DFT results

Ba2Au4InSi3 (P-4m2)
functional: DFT-r2SCAN
magnitude of the In quadrupole coupling constant: 158 MHz
maximum indium nuclear quadrupole resonance (NQR) frequency: 26.3 MHz

KMgAs (P4/nmm, #129)
functional: r²SCAN+rVV10
magnitude of the Mg quadrupole coupling constant: 2.69 MHz
maximum magnesium nuclear quadrupole resonance (NQR) frequency: 0.808 MHz
electric field gradient Vzz at As: 1.10 ×10²¹ V/m²
EFG asymmetry (As): 0.00
magnitude of the As quadrupole coupling constant: 8.30 MHz
maximum arsenic nuclear quadrupole resonance (NQR) frequency: 4.15 MHz

Ba2PdAl2 (R-3m)
functional: DFT-r2SCAN
magnitude of the Pd quadrupole coupling constant: 46.7 MHz
maximum palladium nuclear quadrupole resonance (NQR) frequency: 14.0 MHz
electric field gradient Vzz at Al: 2.43 ×10²¹ V/m²
EFG asymmetry (Al): 0.00
magnitude of the Al quadrupole coupling constant: 8.63 MHz
maximum aluminum nuclear quadrupole resonance (NQR) frequency: 2.59 MHz

Sr2Zn3AlSi4 (P-4m2, #115)
functional: DFT-r2SCAN
magnitude of the Al quadrupole coupling constant: 4.80 MHz
maximum aluminum nuclear quadrupole resonance (NQR) frequency: 1.44 MHz

RbNaPbF6 (P312, #149)
functional: DFT-r2SCAN
magnitude of the Na quadrupole coupling constant: 1.05 MHz
maximum sodium nuclear quadrupole resonance (NQR) frequency: 0.526 MHz
electric field gradient Vzz at Pb: 4.92 ×10²¹ V/m²
EFG asymmetry (Pb): 0.00
electric field gradient Vzz at F: 13.0 ×10²¹ V/m²
EFG asymmetry (F): 0.06

BaSr3Pd (Pc, #7)
functional: r²SCAN+rVV10
magnitude of the Pd quadrupole coupling constant: 41.2 MHz
maximum palladium nuclear quadrupole resonance (NQR) frequency: 12.1 MHz

LaIn (Cmcm)
functional: DFT-r2SCAN
magnitude of the In quadrupole coupling constant: 139 MHz
maximum indium nuclear quadrupole resonance (NQR) frequency: 21.9 MHz

BaLaZn2 (P4/mmm)
functional: DFT-r2SCAN
magnitude of the La quadrupole coupling constant: 38.3 MHz
maximum lanthanum nuclear quadrupole resonance (NQR) frequency: 8.22 MHz
electric field gradient Vzz at Zn: -1.14 ×10²¹ V/m²
EFG asymmetry (Zn): 0.00
magnitude of the Zn quadrupole coupling constant: 3.36 MHz
maximum zinc nuclear quadrupole resonance (NQR) frequency: 1.01 MHz